First-principles data

- monoclinic C4 Mo1 Ti1 Zr2 (space group C2/m), neutral vacant carbon site (Vac_C) (next to 1 Mo, 2 Ti and 3 Zr), 32 atoms/cell: DFT-r2SCAN mean radial displacement of the defect's first coordination shell (positive outward) 0.115 Å, maximum host-atom displacement Δr_max 0.176 Å
- tetragonal Ta1 W2 (space group I4/mmm), neutral vacant tungsten site (Vac_W), 27 atoms/cell: DFT-r2SCAN mean radial displacement of the defect's first coordination shell (positive outward) -0.056 Å, maximum host-atom displacement Δr_max 0.074 Å
- GaAlP2 (space group P21/m), neutral Ga-on-Al antisite, 32-atom cell: DFT-r2SCAN mean radial displacement of the defect's first coordination shell (positive outward) -0.008 Å, maximum host-atom displacement Δr_max 0.017 Å
- triclinic O3 P1 Y3 (space group P1̄), neutral vacant phosphorus site (Vac_P), 28 atoms/cell: DFT-r2SCAN mean radial displacement of the defect's first coordination shell (positive outward) 0.011 Å, maximum host-atom displacement Δr_max 0.120 Å